{"compound": "GaAl3As4", "space_group": "P2/m", "system": "+2% biaxial strain in the (100) plane", "method": "DFT-PBE", "lattice constant a [Å]": 5.977, "lattice constant b [Å]": 3.877, "lattice constant c [Å]": 6.708, "density [g/cm³]": 4.811, "mean distance to the nearest neighbour [Å]": 2.667, "shortest distance from As to its first shell of neighbours [Å]": 2.647}
{"compound": "wurtzite beryllium telluride", "system": "+0.75% uniaxial strain along [11-20]", "experiment": "unstrained BeTe (F-43m): density = 5.09 g/cm³", "method": "DFT-PBEsol", "lattice constant a [Å]": 3.954, "lattice constant c [Å]": 6.522, "density [g/cm³]": 5.113, "mean distance to the nearest neighbour [Å]": 2.427, "shortest distance from Te to its first shell of neighbours [Å]": 2.427, "longest distance from Te to its first shell of neighbours [Å]": 2.439}
{"compound": "monoclinic Sr2CoB2O6", "space_group": "P21/c, monoclinic", "method": "PBE+U", "lattice constant a [Å]": 5.905, "lattice constant b [Å]": 8.867, "lattice constant c [Å]": 6.157, "β of the conventional cell [°]": 117.4}
{"compound": "matlockite-type CaFCl", "experiment": "a = 3.9 Å (PbFCl type)", "method": "DFT-PBE", "lattice constant a [Å]": 3.905, "lattice constant c [Å]": 6.959, "density [g/cm³]": 2.959, "mean distance to the nearest neighbour [Å]": 2.573, "shortest distance from F to its first shell of neighbours [Å]": 2.370, "longest distance from F to its first shell of neighbours [Å]": 2.370}
{"compound": "Sc2NbCo5B2", "space_group": "P4/mbm", "method": "DFT-PBE", "lattice constant a [Å]": 8.762, "lattice constant c [Å]": 3.077}
{"compound": "PtSSe", "space_group": "P3m1", "system": "-2% uniaxial strain along [1-100]", "method": "PBE+D3(BJ)", "lattice constant a [Å]": 3.627, "lattice constant c [Å]": 19.07, "density [g/cm³]": 9.239, "mean distance to the nearest neighbour [Å]": 2.441, "shortest distance from S to its first shell of neighbours [Å]": 2.400, "longest distance from S to its first shell of neighbours [Å]": 2.428}
{"compound": "InGa3Al2P6", "space_group": "R3", "system": "-0.5% uniaxial strain along [1-100]", "method": "DFT-PBEsol", "lattice constant a [Å]": 6.715, "lattice constant c [Å]": 19.26, "density [g/cm³]": 3.722, "mean distance to the nearest neighbour [Å]": 2.369, "shortest distance from Ga to its first shell of neighbours [Å]": 2.361, "longest distance from Ga to its first shell of neighbours [Å]": 2.389}
{"compound": "hexagonal AlBNP", "space_group": "P-6m2, hexagonal", "method": "PBE+D3(BJ)", "lattice constant a [Å]": 3.157, "lattice constant c [Å]": 6.503, "density [g/cm³]": 2.449, "mean distance to the nearest neighbour [Å]": 1.822, "shortest distance from N to its first shell of neighbours [Å]": 1.822, "longest distance from N to its first shell of neighbours [Å]": 1.822}
{"compound": "GeSi5C5Sn", "space_group": "Cm", "method": "DFT-PBEsol", "lattice constant a [Å]": 12.27, "lattice constant b [Å]": 3.228, "lattice constant c [Å]": 7.899, "density [g/cm³]": 4.306, "mean distance to the nearest neighbour [Å]": 1.959, "β of the conventional cell [°]": 105.1}
{"compound": "tetragonal Pb5S3Te2", "space_group": "I4/mmm, tetragonal", "system": "+0.75% biaxial strain in the (110) plane", "method": "DFT (LDA)", "lattice constant a [Å]": 4.332, "lattice constant c [Å]": 30.47, "density [g/cm³]": 8.058, "mean distance to the nearest neighbour [Å]": 2.940, "shortest distance from Te to its first shell of neighbours [Å]": 3.063, "longest distance from Te to its first shell of neighbours [Å]": 3.288}
{"compound": "ZrRe2Mo", "space_group": "P2/m", "system": "at 10 GPa", "method": "DFT-PBE", "lattice constant a [Å]": 2.753, "lattice constant b [Å]": 4.481, "lattice constant c [Å]": 5.228, "density [g/cm³]": 14.63, "mean distance to the nearest neighbour [Å]": 2.704, "mean distance from the Re site to its 14 nearest neighbours [Å]": 2.924}
{"compound": "orthorhombic GeSiO4", "space_group": "Cmmm, orthorhombic", "system": "at 3 GPa", "method": "DFT-PBEsol", "lattice constant a [Å]": 6.027, "lattice constant b [Å]": 6.091, "lattice constant c [Å]": 2.773, "density [g/cm³]": 5.373, "mean distance to the nearest neighbour [Å]": 1.799, "mean distance from the Ge site to its 6 nearest neighbours [Å]": 1.872}
{"compound": "tetragonal HfZrGeSiO8", "space_group": "I-4, tetragonal", "system": "-0.8% uniaxial strain along [001]", "method": "DFT-PBEsol", "lattice constant a [Å]": 4.797, "lattice constant c [Å]": 10.36, "density [g/cm³]": 6.942, "mean distance to the nearest neighbour [Å]": 1.786, "shortest distance from Zr to its first shell of neighbours [Å]": 2.108, "longest distance from Zr to its first shell of neighbours [Å]": 2.281}
{"compound": "Bi2MnAlO6", "space_group": "P4/mmm", "system": "at 8 GPa", "method": "DFT-PBE", "lattice constant a [Å]": 3.810, "lattice constant c [Å]": 7.531, "density [g/cm³]": 9.050, "mean distance to the nearest neighbour [Å]": 2.041, "mean distance from the Bi site to its 12 nearest neighbours [Å]": 2.684}
{"compound": "rhombohedral Mg2SnSiO6", "space_group": "R3, rhombohedral", "method": "DFT-PBE", "lattice constant a [Å]": 5.086, "lattice constant c [Å]": 13.78, "density [g/cm³]": 4.702, "mean distance to the nearest neighbour [Å]": 1.898, "shortest distance from O to its first shell of neighbours [Å]": 1.794, "longest distance from O to its first shell of neighbours [Å]": 2.172}
{"compound": "rutile-type zirconium oxide", "space_group": "P42/mnm, tetragonal", "system": "+2.4% biaxial strain in the (001) plane", "experiment": "unstrained ZrO2 (α, P21/c): density = 5.68 g/cm³", "method": "DFT-PBEsol", "lattice constant a [Å]": 4.970, "lattice constant c [Å]": 3.197, "density [g/cm³]": 5.182, "mean distance to the nearest neighbour [Å]": 2.103, "shortest distance from O to its first shell of neighbours [Å]": 2.103, "longest distance from O to its first shell of neighbours [Å]": 2.148}